{"compound": "acid-hydrolytic rupture of the Si–N linkage of Si(NH2)2(OH)-NHSiH3 (a molecular model of silicon nitride) by H3O⁺ in aqueous media", "system": "4 additional explicit water molecules, 1 M etchant, associative pathway, not the lowest path found", "method": "LC-ωPBE-D3(BJ)/SMD//B3LYP-D4", "remark": "this method missed its lab check; ωB97M-V's Si-N barriers are far below those from measured etch rates", "Gibbs energy barrier at 25 °C (largest rise from the reactants or any minimum reached first) [kJ/mol]": 67.2}